Computed values

## YSc₂IrO₈ [No. 65]
r²SCAN results
principal EFG component Vzz at the Y site: -16.2 ×10²¹ V/m²
EFG asymmetry parameter η at the Y site: 0.81
principal EFG component Vzz at the Sc site: -2.12 ×10²¹ V/m²
EFG asymmetry parameter η at the Sc site: 0.33
magnitude of e²qQ/h at the Sc site: 11.3 MHz
frequency of the uppermost Sc NQR line: 2.39 MHz

## Y₄AgO₇ [No. 12]
r²SCAN results
principal EFG component Vzz at the Ag site: 18.6 ×10²¹ V/m²
EFG asymmetry parameter η at the Ag site: 0.12

## Cr6BC3 [Amm2]
r²SCAN results
principal EFG component Vzz at the B site: 0.32 ×10²¹ V/m²
EFG asymmetry parameter η at the B site: 0.46
magnitude of e²qQ/h at the B site: 0.315 MHz
frequency of the uppermost B NQR line: 0.163 MHz

## Mg₃Ag₃Ga₂ [No. 189]
r²SCAN results
principal EFG component Vzz at the Ga site: 5.21 ×10²¹ V/m²
EFG asymmetry parameter η at the Ga site: 0.00
magnitude of e²qQ/h at the Ga site: 21.5 MHz
frequency of the uppermost Ga NQR line: 10.8 MHz